Q: What does r2SCAN on r2SCAN+rVV10 geometries give for a surface O atom (bonded to 2 Hf, and to W of the adsorbate; 0.2 Å below the adsorbate-free surface's top heavy atom) beside reacted WF6 (split into F5H2NW (with NH2 from the slab, on Hf and O) and F (on Hf)) on aminated monoclinic HfO2(001), with 3.8 bridging NH2 and 3.8 bridging OH per nm² (coverage 0.95 per nm²) (remark: the surface is metastable, as it has a lower form; other products may be lower)?
A: The O Bader charge (ground state) is -1.20 e and the final-state Bader charge of O, including the core-hole charge is -0.76 e.

Task: estimate the r²SCAN result for Hf on Zr's site next to Ta on Zr's site in monoclinic ZrO2 (P21/c) (charge +1).
Answer: mean Bader charge on 2 O atoms at 3.1 Å from the defect centre -1.31 e, Bader charge of one Zr atom 3.2 Å from the defect center 2.67 e, Bader charge of one O atom 3.2 Å from the defect center -1.30 e, Bader charge of one O atom 3.7 Å from the defect center -1.32 e, Bader charge of one O atom 3.9 Å from the defect center -1.35 e and Bader charge of one Zr atom 4.4 Å from the defect center 2.67 e